r2SCAN gives NaMgBN2 (space group I-4m2) a lattice constant a of 4.081 Å, a lattice constant c of 8.852 Å, a density of 1.940 g/cm³, a mean distance to the nearest neighbour of 1.692 Å and a mean distance from Mg to its 4 nearest neighbours of 2.220 Å.

r2SCAN predicts that ordered In₀.₄Al₀.₄Ga₀.₂P₀.₈As₀.₂ (space group #44) has a lattice constant a of 4.013 Å, a lattice constant b of 20.02 Å, a lattice constant c of 5.692 Å, a density of 4.010 g/cm³ and a mean distance to the nearest neighbour of 2.412 Å.

HSE06 predicts that ordered CdSe₀.₅Te₀.₅ (space group #156) has a lattice constant a of 4.492 Å, a lattice constant c of 7.351 Å, a density of 5.577 g/cm³, a mean distance to the nearest neighbour of 2.708 Å and a mean distance from Te to its 4 nearest neighbours of 2.812 Å.

r2SCAN gives Be1 Se2 Zn1 (space group #33) a lattice constant a of 6.585 Å, a lattice constant b of 7.651 Å, a lattice constant c of 6.283 Å, a density of 4.875 g/cm³, a mean distance to the nearest neighbour of 2.289 Å and a shortest distance from Be to its first shell of neighbours of 2.233 Å.

r2SCAN gives ordered Hf₀.₂₅Zr₀.₇₅Pd₂ (space group #71) a lattice constant a of 4.857 Å, a lattice constant b of 8.694 Å, a lattice constant c of 9.709 Å, a density of 10.56 g/cm³ and a mean distance to the nearest neighbour of 2.800 Å.

r2SCAN predicts that Cd1 Pb2 S5 Sn2 (space group #166) (under biaxial strain of +0.75% in the (0001) plane) has a lattice constant a of 4.144 Å, a lattice constant c of 49.78 Å, a density of 6.220 g/cm³, a mean distance to the nearest neighbour of 2.892 Å, a shortest distance from Sn to its first shell of neighbours of 2.906 Å and a longest distance from Sn to its first shell of neighbours of 2.919 Å.

rVV10 gives Ga1 Ge1 Te1 (space group #12) a lattice constant a of 7.188 Å, a lattice constant b of 4.161 Å, a lattice constant c of 11.94 Å, a density of 5.124 g/cm³, a mean distance to the nearest neighbour of 2.562 Å and a mean distance from Te to its 3 nearest neighbours of 2.719 Å. As measured, Ga1 Ge1 Te1 (rhombohedral, R-3m) has a density of 5.3 g/cm³ (directly measured, below X-ray density).

r2SCAN gives rutile-type IrO₂ (-1% uniaxial strain parallel to [110]) a lattice constant a of 4.466 Å, a lattice constant c of 3.172 Å, a density of 11.77 g/cm³, a mean distance to the nearest neighbour of 1.953 Å, a shortest distance from Ir to its first shell of neighbours of 1.943 Å and a longest distance from Ir to its first shell of neighbours of 1.996 Å. Experiment gives unstrained IrO2 (C4 (rutile) type, P42/mnm) a = 4.5, c = 3.15 Å. Experiment gives unstrained IrO2 (tetragonal, P42/mnm) a density of 11.66 g/cm³.

r2SCAN predicts that Hf1 O4 Si1 (space group #141) (under biaxial strain of -3% in the (001) plane) has a lattice constant a of 6.384 Å, a lattice constant c of 6.100 Å, a density of 7.228 g/cm³, a mean distance to the nearest neighbour of 1.685 Å, a shortest distance from Hf to its first shell of neighbours of 2.049 Å and a longest distance from Hf to its first shell of neighbours of 2.296 Å. When unstrained Hf1 O4 Si1 (I41/amd) is measured, a = 6.581, c = 5.967 Å. When unstrained Hf1 O4 Si1 (tetragonal, I41/amd) is measured, the density is 7 g/cm³ (298 K).

r2SCAN predicts that Co2 Ni3 Rh1 Zn6 (space group #71) has a lattice constant a of 4.053 Å, a lattice constant b of 5.743 Å, a lattice constant c of 12.16 Å, a density of 9.258 g/cm³ and a mean distance to the nearest neighbour of 2.454 Å.

r2SCAN predicts that Al3 P1 Sb2 (space group #119) has a lattice constant a of 4.203 Å, a lattice constant c of 17.82 Å, a density of 3.751 g/cm³, a mean distance to the nearest neighbour of 2.545 Å, a shortest distance from P to its first shell of neighbours of 2.452 Å and a longest distance from P to its first shell of neighbours of 2.452 Å.

r2SCAN gives Ga1 La1 Mg1 Pd2 (space group #119) a lattice constant a of 4.131 Å, a lattice constant c of 11.97 Å, a density of 7.245 g/cm³ and a mean distance to the nearest neighbour of 2.746 Å.

HSE06 predicts that Cr1 Nb1 O6 Sr2 (space group #12) (+3% uniaxial strain parallel to [010]) (remark: not the ground state) has a lattice constant a of 9.568 Å, a lattice constant b of 5.725 Å, a lattice constant c of 5.527 Å, a density of 5.591 g/cm³, a mean distance to the nearest neighbour of 2.098 Å and a shortest distance from Sr to its first shell of neighbours of 2.599 Å.

PBEsol predicts that La2MgZnN (space group P4/mmm) (at 4.5 GPa) has a lattice constant a of 5.011 Å, a lattice constant c of 4.125 Å, a density of 6.117 g/cm³, a mean distance to the nearest neighbour of 2.476 Å, a shortest distance from Mg to its first shell of neighbours of 2.063 Å and a longest distance from Mg to its first shell of neighbours of 2.063 Å.

HSE06 predicts that Zn2Cd3SSe4 (space group Imm2) (+1.5% biaxial strain in the (001) plane) has a lattice constant a of 4.231 Å, a lattice constant b of 21.27 Å, a lattice constant c of 5.798 Å, a density of 5.193 g/cm³, a mean distance to the nearest neighbour of 2.508 Å and a shortest distance from Zn to its first shell of neighbours of 2.477 Å.

HSE06 predicts that Cu2 S2 Si1 Te2 Zn1 (space group #5) (under biaxial strain of -0.75% in the (001) plane) has a lattice constant a of 12.39 Å, a lattice constant b of 5.585 Å, a lattice constant c of 5.636 Å, a density of 5.077 g/cm³, a mean distance to the nearest neighbour of 2.319 Å and a shortest distance from Si to its first shell of neighbours of 2.164 Å.

PBEsol predicts that V4N2PAs (space group P-6m2) has a lattice constant a of 3.018 Å, a lattice constant c of 11.18 Å, a density of 6.362 g/cm³ and a mean distance to the nearest neighbour of 2.128 Å.

r2SCAN predicts that Al1 Ga3 N3 Sb1 (space group #8) has a lattice constant a of 7.064 Å, a lattice constant b of 6.988 Å, a lattice constant c of 5.851 Å, a density of 5.712 g/cm³, a mean distance to the nearest neighbour of 2.029 Å and a β of the conventional cell of 126.4 °.

r2SCAN gives Bi1 F1 O2 Pb1 (space group #11) (-1.5% uniaxial strain parallel to [001]) a lattice constant a of 6.597 Å, a lattice constant b of 3.868 Å, a lattice constant c of 7.689 Å, a density of 8.508 g/cm³, a mean distance to the nearest neighbour of 2.356 Å and a shortest distance from O to its first shell of neighbours of 2.273 Å.

r2SCAN predicts that Co4 Fe3 Ge1 (space group #123) (under an applied pressure of 4 GPa) has a lattice constant a of 4.001 Å, a lattice constant c of 5.667 Å, a density of 8.709 g/cm³, a mean distance to the nearest neighbour of 2.445 Å, a shortest distance from Fe to its first shell of neighbours of 2.438 Å and a longest distance from Fe to its first shell of neighbours of 2.465 Å.

r2SCAN predicts that Ir1 Mg1 Ru1 Ti1 (space group #216) (under biaxial strain of +1% in the (111) plane) has a lattice constant a of 6.173 Å, a density of 10.32 g/cm³, a mean distance to the nearest neighbour of 2.637 Å, a shortest distance from Ti to its first shell of neighbours of 2.630 Å, a longest distance from Ti to its first shell of neighbours of 2.687 Å and a strain normal to the (111) plane of -0.845 %.

PBEsol predicts that As3 Bi1 Ga4 (space group #38) has a lattice constant a of 4.112 Å, a lattice constant b of 8.252 Å, a lattice constant c of 11.69 Å, a density of 5.966 g/cm³ and a mean distance to the nearest neighbour of 2.487 Å.

r2SCAN gives LiNbO3-type ZnGeO₃ (space group #161) a lattice constant a of 5.016 Å, a lattice constant c of 13.05 Å, a density of 6.516 g/cm³ and a mean distance to the nearest neighbour of 1.892 Å.

HSE06 predicts that ordered Cs₀.₅Rb₀.₅CdP (space group #99) (under biaxial strain of -0.8% in the (001) plane) has a lattice constant a of 4.504 Å, a lattice constant c of 8.596 Å, a density of 4.809 g/cm³, a mean distance to the nearest neighbour of 2.980 Å, a shortest distance from P to its first shell of neighbours of 2.720 Å and a longest distance from P to its first shell of neighbours of 2.736 Å.